Simulation summary

| Formula | Symmetry | Case | Method | Remark | Surface energy [J/m²] |
|---|---|---|---|---|---|
| Cu2AlBS4 | I-4 | (100) surface, 12.7 Å film | HSE06 hybrid DFT | doubtful: the cells may differ in a second way, such as a distortion that only some of them made, so their differences needn't come from the stated change | 1.05 |
| Ba2LaAg6 | P6/mmm | (10-10) surface, 21.6 Å film | HSE06 hybrid DFT | doubtful: it includes the strain energy of another functional's geometry | 0.60 |
| AlPtLa | Pnma | (0 0 1) surface plane, film 3.9 angstroms in thickness | HSE06 hybrid DFT | doubtful: it includes the strain energy of another functional's geometry | 0.97 |
| PbSr4S5 | I4/m | (1 1 0) surface plane, film 20.0 angstroms in thickness | OFR2 | doubtful: it includes the strain energy of another functional's geometry | 0.73 |